First-principles data

[r2SCAN+U shifted to the HSE06 gap] Au2 Ge1 Ni1 O4 (space group P2/m): long-wavelength index of refraction = 2.66, optical permittivity ε_opt = 7.06, refractive index at a wavelength of 589 nm = 2.89, zero-frequency electronic birefringence Δn(0) = 0.404, birefringence value (Δn) at λ = 589 nm = 0.630, direct absorption onset at α = 1 μm⁻¹ = 2.55 eV
[r2SCAN+rVV10 shifted to the HSE06 gap] Au1 Cu1 P2 Rb4 (space group C2/m): long-wavelength index of refraction = 2.49, optical permittivity ε_opt = 6.20, refractive index at a wavelength of 589 nm = 3.00, zero-frequency electronic birefringence Δn(0) = 0.517, birefringence value (Δn) at λ = 589 nm = 1.010, direct absorption onset at α = 1 μm⁻¹ = 2.19 eV
[r2SCAN+rVV10 shifted to the HSE06 gap] orthorhombic K₃SbS₄: long-wavelength index of refraction = 2.01, optical permittivity ε_opt = 4.04, refractive index at a wavelength of 589 nm = 2.10, zero-frequency electronic birefringence Δn(0) = 0.003, birefringence value (Δn) at λ = 589 nm = 0.005, reciprocal dispersive power = 15
[r2SCAN shifted to the HSE06 gap] F6 In1 Li3 (space group P2₁/c): long-wavelength index of refraction = 1.44, optical permittivity ε_opt = 2.07, refractive index at a wavelength of 589 nm = 1.45, zero-frequency electronic birefringence Δn(0) = 0.007, birefringence value (Δn) at λ = 589 nm = 0.007, reciprocal dispersive power = 91
[r2SCAN+U shifted to the HSE06 gap] Ba2 Co1 K1 O4 (space group I4/mmm): long-wavelength index of refraction = 1.95, optical permittivity ε_opt = 3.78, refractive index at a wavelength of 589 nm = 2.00, zero-frequency electronic birefringence Δn(0) = 0.135, birefringence value (Δn) at λ = 589 nm = 0.162, reciprocal dispersive power = 26
[r2SCAN+rVV10 shifted to the HSE06 gap] ordered Hg₀.₅Cd₀.₅Te (space group Cm): long-wavelength index of refraction = 3.09, optical permittivity ε_opt = 9.57, refractive index at a wavelength of 589 nm = 3.39, zero-frequency electronic birefringence Δn(0) = 0.024, birefringence value (Δn) at λ = 589 nm = 0.079, direct absorption onset at α = 1 μm⁻¹ = 0.76 eV
[r2SCAN shifted to the HSE06 gap] Li3Y3TiS8 (space group R-3m): long-wavelength index of refraction = 2.47, optical permittivity ε_opt = 6.08, refractive index at a wavelength of 589 nm = 2.77, zero-frequency electronic birefringence Δn(0) = 0.171, birefringence value (Δn) at λ = 589 nm = 0.265, direct absorption onset at α = 1 μm⁻¹ = 2.27 eV
[r2SCAN+rVV10 shifted to the HSE06 gap] K2 Pa1 S6 U2 (space group C2/m): long-wavelength index of refraction = 3.08, optical permittivity ε_opt = 9.48, refractive index at a wavelength of 589 nm = 1.95, zero-frequency electronic birefringence Δn(0) = 1.284, birefringence value (Δn) at λ = 589 nm = 0.393, direct absorption onset at α = 1 μm⁻¹ = 0.86 eV
[r2SCAN shifted to the HSE06 gap] As1 F1 Hf1 O4 (space group C2/m): long-wavelength index of refraction = 1.78, optical permittivity ε_opt = 3.17, refractive index at a wavelength of 589 nm = 1.80, zero-frequency electronic birefringence Δn(0) = 0.060, birefringence value (Δn) at λ = 589 nm = 0.063, reciprocal dispersive power = 55
[r2SCAN+U shifted to the HSE06 gap] Co3 O8 Te1 (space group P1): long-wavelength index of refraction = 2.83, optical permittivity ε_opt = 8.02, refractive index at a wavelength of 589 nm = 2.45, zero-frequency electronic birefringence Δn(0) = 0.466, birefringence value (Δn) at λ = 589 nm = 1.693, direct absorption onset at α = 1 μm⁻¹ = 1.35 eV
[r2SCAN+rVV10 shifted to the HSE06 gap] Cl5 Tl3 Zn1 (space group I4/mcm): long-wavelength index of refraction = 2.05, optical permittivity ε_opt = 4.21, refractive index at a wavelength of 589 nm = 2.12, zero-frequency electronic birefringence Δn(0) = 0.038, birefringence value (Δn) at λ = 589 nm = 0.046, reciprocal dispersive power = 21
[r2SCAN+U+rVV10 shifted to the HSE06 gap] F6 Ga2 Ti1 (space group P3̄m1): long-wavelength index of refraction = 2.00, optical permittivity ε_opt = 4.00, refractive index at a wavelength of 589 nm = 2.14, zero-frequency electronic birefringence Δn(0) = 0.278, birefringence value (Δn) at λ = 589 nm = 0.365, direct absorption onset at α = 1 μm⁻¹ = 1.37 eV
[r2SCAN shifted to the HSE06 gap] NaMgCl3 (space group R-3): long-wavelength index of refraction = 1.65, optical permittivity ε_opt = 2.71, refractive index at a wavelength of 589 nm = 1.66, zero-frequency electronic birefringence Δn(0) = 0.003, birefringence value (Δn) at λ = 589 nm = 0.004, reciprocal dispersive power = 50; vs experimental value: NaMgCl3 (phase not stated): refractive index = 1.586 (at 589 nm, least principal value)
[r2SCAN+rVV10 shifted to the HSE06 gap] Ga1 P1 Se4 (space group C222₁): long-wavelength index of refraction = 2.72, optical permittivity ε_opt = 7.39, refractive index at a wavelength of 589 nm = 3.01, zero-frequency electronic birefringence Δn(0) = 0.084, birefringence value (Δn) at λ = 589 nm = 0.129, direct absorption onset at α = 1 μm⁻¹ = 2.48 eV
[r2SCAN+U shifted to the HSE06 gap] Fe1 O6 Ta1 Ti1 (space group P4₂nm): long-wavelength index of refraction = 2.31, optical permittivity ε_opt = 5.35, refractive index at a wavelength of 589 nm = 2.42, zero-frequency electronic birefringence Δn(0) = 0.119, birefringence value (Δn) at λ = 589 nm = 0.125, reciprocal dispersive power = 17
[r2SCAN+rVV10 shifted to the HSE06 gap] C₁₀H₇ClN₂O₂ (space group P2₁): long-wavelength index of refraction = 1.97, optical permittivity ε_opt = 3.87, refractive index at a wavelength of 589 nm = 2.38, zero-frequency electronic birefringence Δn(0) = 0.378, birefringence value (Δn) at λ = 589 nm = 0.705, direct absorption onset at α = 1 μm⁻¹ = 2.22 eV
[r2SCAN+rVV10 shifted to the HSE06 gap] Cl1 Rh1 Te1 (space group C2/m): long-wavelength index of refraction = 3.14, optical permittivity ε_opt = 9.88, refractive index at a wavelength of 589 nm = 3.97, zero-frequency electronic birefringence Δn(0) = 0.542, birefringence value (Δn) at λ = 589 nm = 1.080, direct absorption onset at α = 1 μm⁻¹ = 1.84 eV
[r2SCAN shifted to the HSE06 gap + spin-orbit coupling] Ag1 Br5 Pb2 (space group C2/c): long-wavelength index of refraction = 2.38, optical permittivity ε_opt = 5.68, refractive index at a wavelength of 589 nm = 2.56, zero-frequency electronic birefringence Δn(0) = 0.085, birefringence value (Δn) at λ = 589 nm = 0.121, direct absorption onset at α = 1 μm⁻¹ = 2.60 eV
[r2SCAN shifted to the HSE06 gap] R-Nb₂O₅: long-wavelength index of refraction = 2.12, optical permittivity ε_opt = 4.49, refractive index at a wavelength of 589 nm = 2.18, zero-frequency electronic birefringence Δn(0) = 0.184, birefringence value (Δn) at λ = 589 nm = 0.202, reciprocal dispersive power = 25; vs experimental value: Nb2O5 (B, C2/c): refractive index = 2.64 (at 632.8 nm)
[r2SCAN+U shifted to the HSE06 gap] Co1 O6 Sb1 Sr2 (space group P2₁/c): long-wavelength index of refraction = 2.10, optical permittivity ε_opt = 4.42, refractive index at a wavelength of 589 nm = 2.22, zero-frequency electronic birefringence Δn(0) = 0.194, birefringence value (Δn) at λ = 589 nm = 0.271, reciprocal dispersive power = 10
[r2SCAN shifted to the HSE06 gap] Bi2 Hf2 Pd1 Ru1 (space group I4̄2d): long-wavelength index of refraction = 4.43, optical permittivity ε_opt = 19.6, refractive index at a wavelength of 589 nm = 5.17, zero-frequency electronic birefringence Δn(0) = 0.034, birefringence value (Δn) at λ = 589 nm = 0.168, direct absorption onset at α = 1 μm⁻¹ = 0.61 eV
[r2SCAN shifted to the HSE06 gap] Ca1 Cu1 Se3 Tm1 (space group Cmcm): long-wavelength index of refraction = 2.61, optical permittivity ε_opt = 6.81, refractive index at a wavelength of 589 nm = 2.83, zero-frequency electronic birefringence Δn(0) = 0.051, birefringence value (Δn) at λ = 589 nm = 0.065, direct absorption onset at α = 1 μm⁻¹ = 2.61 eV
[r2SCAN shifted to the HSE06 gap] F8 Na2 Zn3 (space group C2/m): long-wavelength index of refraction = 1.41, optical permittivity ε_opt = 2.00, refractive index at a wavelength of 589 nm = 1.42, zero-frequency electronic birefringence Δn(0) = 0.018, birefringence value (Δn) at λ = 589 nm = 0.019, reciprocal dispersive power = 90
[r2SCAN+rVV10 shifted to the HSE06 gap] K2TiS3 (space group C2/c): long-wavelength index of refraction = 2.25, optical permittivity ε_opt = 5.08, refractive index at a wavelength of 589 nm = 2.75, zero-frequency electronic birefringence Δn(0) = 0.305, birefringence value (Δn) at λ = 589 nm = 1.181, direct absorption onset at α = 1 μm⁻¹ = 2.13 eV
[r2SCAN+U shifted to the HSE06 gap] Ba1 Fe1 O7 P2 (space group P2₁/c): long-wavelength index of refraction = 1.67, optical permittivity ε_opt = 2.80, refractive index at a wavelength of 589 nm = 1.69, zero-frequency electronic birefringence Δn(0) = 0.010, birefringence value (Δn) at λ = 589 nm = 0.011, reciprocal dispersive power = 62
[r2SCAN+rVV10 shifted to the HSE06 gap] Bi2 Cs8 Te1 (space group Immm): long-wavelength index of refraction = 2.54, optical permittivity ε_opt = 6.46, refractive index at a wavelength of 589 nm = 3.01, zero-frequency electronic birefringence Δn(0) = 0.064, birefringence value (Δn) at λ = 589 nm = 0.251, direct absorption onset at α = 1 μm⁻¹ = 1.28 eV
[r2SCAN shifted to the HSE06 gap] CsIrTeO6 (space group Imma): long-wavelength index of refraction = 2.69, optical permittivity ε_opt = 7.26, refractive index at a wavelength of 589 nm = 2.61, zero-frequency electronic birefringence Δn(0) = 0.943, birefringence value (Δn) at λ = 589 nm = 1.408, direct absorption onset at α = 1 μm⁻¹ = 1.42 eV
[r2SCAN shifted to the HSE06 gap] AcGaZrO5 (space group C2/c): long-wavelength index of refraction = 1.93, optical permittivity ε_opt = 3.72, refractive index at a wavelength of 589 nm = 1.96, zero-frequency electronic birefringence Δn(0) = 0.036, birefringence value (Δn) at λ = 589 nm = 0.036, reciprocal dispersive power = 43
[r2SCAN shifted to the HSE06 gap] Ag1 F4 La1 (space group P4/mmm): long-wavelength index of refraction = 1.59, optical permittivity ε_opt = 2.53, refractive index at a wavelength of 589 nm = 1.60, zero-frequency electronic birefringence Δn(0) = 0.009, birefringence value (Δn) at λ = 589 nm = 0.010, reciprocal dispersive power = 71
[r2SCAN shifted to the HSE06 gap] Cs1 H4 Li1 N2 (space group P6₂22): long-wavelength index of refraction = 1.68, optical permittivity ε_opt = 2.84, refractive index at a wavelength of 589 nm = 1.71, zero-frequency electronic birefringence Δn(0) = 0.022, birefringence value (Δn) at λ = 589 nm = 0.031, reciprocal dispersive power = 32
[r2SCAN shifted to the HSE06 gap] Al1 Bi1 O6 Te1 (space group P312): long-wavelength index of refraction = 2.06, optical permittivity ε_opt = 4.22, refractive index at a wavelength of 589 nm = 2.11, zero-frequency electronic birefringence Δn(0) = 0.011, birefringence value (Δn) at λ = 589 nm = 0.015, reciprocal dispersive power = 26
[r2SCAN+rVV10 shifted to the HSE06 gap] HgCd2Se2S (space group Cmc21): long-wavelength index of refraction = 2.60, optical permittivity ε_opt = 6.75, refractive index at a wavelength of 589 nm = 2.71, zero-frequency electronic birefringence Δn(0) = 0.015, birefringence value (Δn) at λ = 589 nm = 0.031, direct absorption onset at α = 1 μm⁻¹ = 1.24 eV